{"formula": "Rb2LiDyBr6", "sg": "Fm-3m", "xc": "a search for other structures (r2SCAN+rVV10, from learned potentials' guesses)", "energy of the lowest competing structure found in a search relative to this crystal [meV atom⁻¹]": -10}
{"formula": "ordered Ba0.5Ca0.5Sn", "sg": "Cmcm, no. 63", "xc": "a search for other structures (r2SCAN, from learned potentials' guesses)", "energy of the lowest competing structure found in a search relative to this crystal [meV atom⁻¹]": -14}
{"formula": "CrV6Si", "sg": "Pm-3, no. 200", "xc": "a search for other structures (r2SCAN, from learned potentials' guesses)", "energy of the lowest competing structure found in a search relative to this crystal [meV atom⁻¹]": -7}
{"formula": "PdCa3Ge3", "sg": "C2/m, no. 12", "xc": "a search for other structures (r2SCAN, from learned potentials' guesses)", "energy of the lowest competing structure found in a search relative to this crystal [meV atom⁻¹]": 37}